* GeSc2Se2Te2 [Imm2]: DFT-PBE (remark: doubtful) first-shell Ge bond distance (max.) 3.207 Å
* GeSi3O8 [P2/m], -1.6% strain applied along the [100] axis: DFT-PBEsol first-shell Ge bond distance (max.) 1.916 Å, average strain perpendicular to the loading direction 0.470 %
* GeSi2N4 [Pm], biaxial ε∥ = -0.75%, (010) plane: DFT-PBE first-shell Ge bond distance (max.) 1.855 Å, relative change in the (010) interplanar spacing 0.317 %
* Pt2PdNiGe4 [Pm], -3% strain applied along the [001] axis: DFT-PBEsol first-shell Ge bond distance (max.) 2.907 Å, average strain perpendicular to the loading direction 1.074 %
* Ni2GeSi [Pmn2_1], +1.2% strain applied along the [001] axis: DFT-PBE first-shell Ge bond distance (max.) 2.767 Å, average strain perpendicular to the loading direction -0.358 %
* HfSnGe2O8 [Cmm2], +0.75% biaxial strain in the (001) plane: DFT-PBEsol first-shell Ge bond distance (max.) 1.970 Å, relative change in the (001) interplanar spacing -0.471 %
* Sn3Ge3N8 [Pm], biaxial ε∥ = -3%, (001) plane: DFT-PBEsol first-shell Ge bond distance (max.) 1.880 Å, relative change in the (001) interplanar spacing 2.375 %
* GeSi3C3Sn [Cm], +1% biaxial strain in the (100) plane: DFT-r2SCAN first-shell Ge bond distance (max.) 2.501 Å, relative change in the (100) interplanar spacing -0.273 %
* ZnGeO2 [Cmc21], at 4.5 GPa: rev-vdW-DF2 first-shell Ge bond distance (max.) 1.888 Å, relative volume change -4.395 %
* SiGe7 [Amm2], -1% uniaxial strain along [010]: DFT-PBE first-shell Ge bond distance (max.) 2.494 Å
* SnGe3SSe3 [Pm], +1.2% strain applied along the [010] axis: rev-vdW-DF2 first-shell Ge bond distance (max.) 2.632 Å, average strain perpendicular to the loading direction -0.498 %
* SnGeSSe [Pmc2_1], biaxial ε∥ = -2%, (001) plane: rev-vdW-DF2 first-shell Ge bond distance (max.) 2.575 Å, relative change in the (001) interplanar spacing 0.994 %
* Ge2N2O [Cmc21], +1% biaxial strain in the (001) plane: DFT-PBE first-shell Ge bond distance (max.) 1.866 Å, relative change in the (001) interplanar spacing -0.215 %
* Ge2Bi2SeSTe3 [Cm], at 4 GPa: DFT-PBEsol first-shell Ge bond distance (max.) 3.030 Å, relative volume change -8.572 %
* FeGe2 [Fmmm], biaxial ε∥ = +1%, (001) plane: DFT-PBEsol first-shell Ge bond distance (max.) 3.146 Å, relative change in the (001) interplanar spacing -0.475 %
* TiVGe2 [Pmmm]: DFT-PBEsol first-shell Ge bond distance (max.) 2.929 Å
* SnSi3C2Ge2 [Pm], +1.2% shear strain between [001] and [010]: DFT-r2SCAN (remark: doubtful: a label or description may not fit the structure that was computed) first-shell Ge bond distance (max.) 3.136 Å
* orthorhombic Cu2GeSe3: DFT-r2SCAN first-shell Ge bond distance (max.) 2.505 Å
* MnMoGe2 [P2_1], biaxial ε∥ = +1%, (001) plane: DFT-PBE first-shell Ge bond distance (max.) 3.154 Å, relative change in the (001) interplanar spacing -0.656 %
* AuCu3Ge4 [P2/m], -3% strain applied along the [100] axis: DFT-PBEsol first-shell Ge bond distance (max.) 2.652 Å, average strain perpendicular to the loading direction 0.860 %
* orthorhombic ZnGeN2 [Pna2_1], biaxial ε∥ = +1.5%, (001) plane: DFT-PBEsol first-shell Ge bond distance (max.) 1.884 Å
* GeTiO3 [Amm2], at p = 4 GPa: DFT-PBE first-shell Ge bond distance (max.) 1.937 Å, relative volume change -4.342 %
* Ni8GeSi7 [Pm], biaxial ε∥ = -2%, (100) plane: DFT-PBEsol first-shell Ge bond distance (max.) 2.652 Å, relative change in the (100) interplanar spacing 2.045 %
* Pd2GeSi [Pmn21]: DFT-r2SCAN first-shell Ge bond distance (max.) 2.867 Å
* Co8Si3Ge [Pm], biaxial ε∥ = +0.5%, (001) plane: DFT-PBE first-shell Ge bond distance (max.) 2.622 Å, relative change in the (001) interplanar spacing -0.420 %
* W3GeSi5 [Fmm2], +4.5% biaxial strain in the (001) plane: DFT-PBEsol first-shell Ge bond distance (max.) 2.753 Å, relative change in the (001) interplanar spacing -1.388 %
* MnFe3Ge8 [C222], -2% strain applied along the [010] axis: DFT (LDA) first-shell Ge bond distance (max.) 3.086 Å, average strain perpendicular to the loading direction 0.475 %
* GeSi7 [Cm], biaxial ε∥ = +1.2%, (001) plane: DFT-PBEsol first-shell Ge bond distance (max.) 2.425 Å, relative change in the (001) interplanar spacing -0.771 %
* Ge3Si [Cm], biaxial ε∥ = +3%, (001) plane: DFT-PBEsol first-shell Ge bond distance (max.) 2.524 Å, relative change in the (001) interplanar spacing -1.845 %
* C49 HfGe2: DFT-PBEsol first-shell Ge bond distance (max.) 2.855 Å
* ZrGeSi2O8 [C2/m], biaxial ε∥ = +1.6%, (001) plane: DFT-r2SCAN first-shell Ge bond distance (max.) 1.945 Å, relative change in the (001) interplanar spacing -1.574 %
* Ti4Si3Ge [P2/m], biaxial ε∥ = -1.2%, (001) plane: DFT-PBEsol first-shell Ge bond distance (max.) 2.945 Å, relative change in the (001) interplanar spacing 1.097 %